r2SCAN predicts that Rb2NaInF6 in I4/m (+3.6% biaxial strain in the (110) plane, other dimensions held) (remark: doubtful) has a calculated energy band gap of 6.19 eV. r2SCAN gives eta-manganese(II) nitride (+3% biaxial (001) strain at constant perpendicular cell length) a magnetization M of 0.00 Bohr magnetons per atom. LAK gives VTaN in P3̄m1 (cell parameters taken from TaNbN) a density of states within about 0.2 eV of the Fermi energy of 0.728 states/eV per atom. r2SCAN+rVV10 predicts that In₄La₄SeS in C2/m has an enthalpy of formation of -1.32 eV per atom.